## gas-phase ion-pair formation e⁻ + AlEt → Al⁺ + C2H5⁻ + e⁻
r²SCAN-D4//ωB97X-D3(BJ) results
remark: not checked against measurements
reaction threshold energy from thermochemistry at 0 K: 9.08 eV

## electron-impact ion-pair formation of B⁺ and F⁻ from gas-phase BF
ωB97M-V//ωB97X-D3(BJ) results
remark: not checked against measurements
reaction threshold energy from thermochemistry at 0 K: 12.80 eV